Calculated properties

Formula; Symmetry; System; Functional; Remark; Result
hexagonal gallium nitride; -; pair made of Mn replacing Ga and the Be interstitial, charge +1, spin 5/2, about Cs symmetry, nucleus: Ga with 4 N at 1.91 to 1.97 Å, 3.21 Å from the atom with the most spin; DD-PBE0 on HSE06 geometries; -; "⁶⁹Ga quadrupole coupling constant 7.77 MHz; net unpaired spin inside the atomic Voronoi polyhedron 0.010 electrons"
hexagonal La2O3(0001) hydroxylated to 10.0 OH groups/nm²; -; "O atom (in C7H12NOZr; bonded to H and Zr; accepting 2 H bonds from O) of the adsorbed product of the step O-Zr(C5H5)(NMe2)2* + H2O → O-Zr(C5H5)(NMe2)(OH)* + HNMe2 (earlier: ZrCp(NMe2)3 binds at O-H and loses NMe2 as HNMe2), coverage 0.83 per nm²"; r2SCAN+rVV10; "one of several forms of this termination; the surface is metastable, as it has a lower form; the product may have lower forms"; "O–H bond length 0.96 angstrom; O–Zr bond length 2.13 angstrom; minimum H···A hydrogen-bond distance with this atom as acceptor A and O as donor 1.97 angstrom; height along the surface normal, measured from the adsorbate-free slab's topmost heavy atom 1.4 angstrom"
tetragonal germanium dioxide; -; Ru replacing Ge, charge 0, spin 1, about D2h symmetry, nucleus: O with 3 Ge at 1.87 to 1.92 Å, 3.46 Å from the atom with the most spin, mean of 4 alike; PBEsol on HSE06 geometries; -; "Fermi contact hyperfine coupling a_iso of ¹⁷O -2.17 MHz; anisotropic ¹⁷O hyperfine coupling constant b (A∥ = a + 2b) -0.35 MHz; nuclear quadrupole coupling constant of ¹⁷O 7.77 MHz; net unpaired spin inside the atomic Voronoi polyhedron 0.004 electrons"
amorphous indium zinc oxide with an atomic In:Zn ratio of 1:1; -; "Zn atom (bonded to 3 O and 1 H; to 4 O without the defect; 1.66 Å from the defect) at an O vacancy with one H 2.2 Å away (charge -1; as H on metal; the missing O was bonded to 2 In and 1 Zn; the metals nearest to the vacant site are Zn at 1.7 Å, In at 1.7 Å, In at 1.9 Å, Zn at 3.1 Å and Zn at 3.5 Å)"; HSE06 on r2SCAN geometries; "such values missed their lab check; a learned potential made the glass; it may ionize in a larger cell; metals trap two of the electrons, and in HSE06 such forms are almost never as stable as charge +1"; QCC C_Q for Zn-67 29.6 MHz
MoSi2; I4/mmm; Sb migration by the interstitial mechanism; PBEsol on r2SCAN geometries; not checked against measurements; "barrier to migration parallel to the (001) plane 2.90 eV; upper bound on the migration barrier for three-dimensional diffusion 4.12 eV"
polar Pca2₁ phase of Hf0.5Zr0.5O2 with 6.25 cat.% Al and 6.25 cat.% Ta; -; (001) film at 0% biaxial strain, one quasi-random Hf14Zr14Al2Ta2O64 cell; DFT (PBEsol); not checked against measurements; "unit-cell dimension a 5.243 angstrom; b 4.996 angstrom; c 5.032 angstrom"
N2O(a) → NO(a) + N(a) on Ru(0001) precovered with 1.3 hexafluoroacetylacetonato ligands/nm²; -; 1.59 nm² cell, hfac: hexafluoroacetylacetonate; RPBE//rev-vdW-DF2; not checked against measurements; ΔrE for separately adsorbed species -2.37 eV
zinc-blende GaP; F-43m; N on P's site next to a vacancy of P, charge +3, atom: N with 4 Ga at 1.95 to 2.11 Å, part of the defect; PBEsol ΔSCF on r2SCAN geometries; "such values missed their lab check; one k-point can split like atoms by about 0.3 eV"; ΔEB(N 1s) relative to N_P (q = 0) 0.86 eV
5-atom zinc nucleus on the clean TiN(100) surface; -; unreacted with the surface; r2SCAN+rVV10; "this method missed its lab check; a larger cell may hold a lower, longer shape"; relative energy of the upright or heaped isomer with respect to the flat-lying isomer 0.09 eV
aqueous cleavage of the Si-O bond of SiH-O at a corner of the cage Si4O6, whose other corners bear H (a cluster model of hydrogen silsesquioxane) by F⁻; -; 3 further explicit waters, etchant at 1 mol/L, associative path; r2SCAN-D4/SMD//B3LYP-D4; "this method missed its lab check; the change with temperature is unreliable; rough, as its top isn't a saddle"; decadic logarithm of the Eyring–Polanyi rate per bond in s⁻¹ at 80 °C with etchant at 1 mol dm⁻³ 6.0
a-In–Ga–Zn–O with cation ratio In:Ga:Zn = 3:1:1; -; 14 Ga atoms, defect-free, quenched sample 6; DFT (r2SCAN); "not checked against measurements; a learned potential made the glass"; "initial-state Ga 1s XPS shift (std. dev. over atoms) 0.19 eV; initial-state min(EB) − ⟨EB⟩ for Ga 1s -0.26 eV; initial-state EB,max − ⟨EB⟩ for the Ga 1s level of these atoms 0.36 eV"
m-zirconia; -; Cl replacing O, on the O site with 3 Zr neighbours at a mean 2.09 Å, net spin 1 μB at charge 0 and 0 μB at charge -1; hybrid DFT (HSE06); -; "ε(-1/0) − Ev 5.13 eV; Ec − ε(-1/0) 0.16 eV"